DFT results

Task: estimate the PBEsol result for CsNaMg₂P₂ (P4mm).
Answer: incompressibility 24 GPa

Task: estimate the PET-OMAD-S (machine-learned potential) result for CaAg₂Ga (R-3m).
Answer: incompressibility 46 GPa

Q: What does PBEsol give for Mg₄HfGeO₈ (F-43m)?
A: The incompressibility is 155 GPa.

Task: estimate the PBEsol result for Mg₆PdIn₂ (P-62m).
Answer: incompressibility 47 GPa

Task: estimate the PBEsol result for Mg₂LiGaS₄ (I-42m).
Answer: incompressibility 51 GPa

Task: estimate the PBEsol result for Co₂HfGe₂ (I4/mmm).
Answer: incompressibility 183 GPa

Q: What does r2SCAN give for Mg₂SnGeAs₄ (I-4)?
A: The incompressibility is 57 GPa.

Q: What does PBEsol give for ZrHfIr6 (P4/mmm)?
A: The incompressibility is 302 GPa.

Task: estimate the PBEsol result for Mn2AlGe (I4mm).
Answer: incompressibility 168 GPa

Task: estimate the PBEsol result for La₂Lu₂PSbBi₂ (P2/m).
Answer: incompressibility 63 GPa

Task: estimate the PET-MAD-S 1.6+D3(BJ) (machine-learned potential) result for Sr₂ScAgF₈ (I4/mmm).
Answer: incompressibility 87 GPa

Q: What does PET-MAD-S 1.6 (machine-learned potential) give for ZnSiSb₂ (Pna2₁)?
A: The incompressibility is 55 GPa.

Q: What does PBEsol give for Ta3Cu (Pm-3n)?
A: The incompressibility is 204 GPa.

Q: What does rev-vdW-DF2 give for MgAl₂Se₄ (I-42m)?
A: The incompressibility is 40 GPa.

Q: What does PET-MAD-S 1.6 (machine-learned potential) give for ZrNbGaC (P-6m2)?
A: The incompressibility is 149 GPa.

Task: estimate the PBEsol result for Ta₂MoSi₂ (P4/mbm).
Answer: incompressibility 230 GPa